Calculated properties

underdense amorphous InGaZnO<sub>4</sub> of density 5.53 g/cm³, Ga atom (bonded to 4 O; 3.42 Å from the defect) at interstitial H (charge +1; as a hydroxyl; nearest metals Zn at 2.3 Å, Zn at 2.4 Å, In at 2.5 Å, Ga at 2.7 Å and Ga at 3.4 Å); r2SCAN (remark: not checked against measurements; a learned potential made the glass; without the cell's charged background, about 0.2 eV higher per unit of positive charge; with the core hole its sign may differ); initial-state gallium 1s core-electron binding energy minus its mean value in the film without defects: 0.15 eV; initial-state contribution to the Ga 1s binding energy shift, referenced to the same atom with no defect present: 0.00 eV